Calculated properties

Task: estimate the r2SCAN+rVV10 result for IrPt2Zn5 in Pnma.
Answer: modulus of rigidity (G) 47 GPa and Young's modulus 129 GPa

Q: What does DFT (r2SCAN) give for CaSiN2 in I-42d?
A: The modulus of rigidity (G) is 84 GPa and the Young's modulus is 212 GPa.

Q: What does DFT-PBE give for Al3NiTi2 in P63/mmc?
A: The modulus of rigidity (G) is 89 GPa and the Young's modulus is 216 GPa.

Q: What does DFT (r2SCAN) give for AuGdSb in P63/mmc?
A: The modulus of rigidity (G) is 36 GPa and the Young's modulus is 93 GPa.